Within HSE12, the (100) facet of ordered PbSe₀.₅Te₀.₅ [Pmmn, orthorhombic] (8.8 Å thin film) is found to have an electron affinity of 3.53 eV.
A (110)-cut slab of HfCu₂In (~9 Å thick, outermost Cu replaced by Au) was studied in r²SCAN, where its density of electronic states g(E) within roughly 0.2 eV on either side of the Fermi level equals 0.543 states/eV per atom.
Within r2SCAN+SOC, La₂Sb [P4/nmm, tetragonal] is found to have a density of electronic states g(E) within roughly 0.2 eV on either side of the Fermi level of 1.023 states/eV per atom.
Neutral tellurium on the scandium site (site 1 of 2) in Sc₄C₂SbTe [P-6m2, hexagonal] (cell size N_atoms = 32) was studied in r²SCAN, where its average outward displacement of the defect's nearest neighbors equals 0.082 Å and its maximum displacement of a host atom from its unrelaxed position equals 0.098 Å.